- ordered NiGe0.5Si0.5 in Pmm2, orthorhombic, ε = +2.4% along [001], all other strain components zero: PBEsol density of states within about 0.2 eV of the Fermi level 0.320 states/eV per atom, mean Fermi velocity 5.814 10⁵ m/s, uniaxial stress, positive in tension 7.694 GPa
- GeSi2O6 in C2, monoclinic: PBE (remark: doubtful) hole mass (harmonic mean over directions) 3.362 m_e
- cubic LaCuO3, relaxed from Pm-3m: r2SCAN density 7.329 g/cm³, mean distance to the nearest neighbour 2.081 Å, lattice constant a 3.843 Å, shortest distance from Cu to another atom 1.921 Å
- WCrO6 in P4/mmm, tetragonal: PBE formation energy -1.64 eV/atom
- Cd2Bi in P63/mmc: MACE-MPA-0 (machine-learned potential) (remark: without LO-TO splitting) highest zone-center phonon 100 cm-1
- NaHSeO4 in P21/c, monoclinic: LAK (remark: doubtful: it includes the strain energy of another functional's geometry) formation energy -1.21 eV/atom [experiment: NaHSeO4 (phase not stated): formation enthalpy -821.4 kJ/mol (298 K)]
- WTiV2O8 in Cmmm, orthorhombic: PBE magnetic moment 0.28 μB/atom
- Sc2Ge2Te5 in P-3m1, trigonal: PBEsol0 theoretical smallest direct gap 1.702 eV
- Mg3NiSi2O8 in Pmc21, orthorhombic: rigid-ion Morse (force field) volume 10.5 Å³/atom
- ordered SnS1.6Se0.4 in P-3m1, trigonal, ordering with P-3m1 symmetry, 20% of pairs unlike: LDA hole mass (harmonic mean over directions) 0.546 m_e, energy relative to the P3m1 order 0.074 meV/atom
- CuInF4 in C2/m, monoclinic, under biaxial strain of -1.6% in the (001) plane: PET-OMat-S+D3(BJ) (machine-learned potential) volume 14.1 Å³/atom
- NbW4C5 in P-6m2, hexagonal: MACE-MPA-0 (machine-learned potential) formation energy -0.13 eV/atom
- Mn2SiTeO7 in Cm, monoclinic: PBEsol volume 11.8 Å³/atom
- HfWV2Si4 in Pm: PET-OMat-S (machine-learned potential) formation energy -0.37 eV/atom
- ZrCr2MoN4 in P3m1, trigonal: LDA (remark: not the ground state; doubtful: the run may have ended in a false, metastable or unconverged electronic or spin state) density of states within about 0.2 eV of the Fermi level 0.692 states/eV per atom, spin polarisation near the Fermi level 0.21 %, largest spin moment on one atom 1.438 μB
- Na2PF in P-6m2, hexagonal, 5 GPa: PBEsol theoretical band gap 0.00 eV
- Al6PAs5 in Cm, monoclinic: GFN1-xTB (tight binding) elastic Debye temperature 339.3 K
- Li2SeO4 in Cmcm, orthorhombic: PBEsol bulk modulus 54 GPa
- Cd5ZnS5Se in P3m1, trigonal: HSE06@PBE theoretical band gap 1.54 eV
- Cd3PbS3Se in P3m1, trigonal, keeping the Cd3HgS3Se lattice: PBE electron effective mass 0.26 m_e
- Pt3In2 in P63/mmc, hexagonal: LDA (remark: doubtful) density of states within about 0.4 eV of the Fermi level 0.207 states/eV per atom
- BiSbTe3 in R-3m, rhombohedral: PET-OMAD-S+D3(BJ) (machine-learned potential) volume 30.6 Å³/atom
- ordered Al0.5Ga0.5P in P-4m2, tetragonal, -0.75% axial strain in the [110] direction: PBEsol volume 20.2 Å³/atom
- Sr2FeBiO6 in Fm-3m, cubic: LDA (remark: not the ground state; doubtful: it includes the strain energy of another functional's geometry) formation energy -2.32 eV/atom